First-principles data

We ran r2SCAN on V4CrRu (space group Cmmm, No. 65) and found that its G is 109 GPa, its Young's modulus E is 284 GPa, its negative ratio of transverse to axial strain is 0.30, its mass per unit volume is 7.68 g/cc, its bulk modulus B is 238 GPa and its universal elastic anisotropy index is 0.31.

We ran HSE06 on RbMnP2Se7 (space group P1, No. 1) and found that its computed smallest direct gap is 0.54 eV.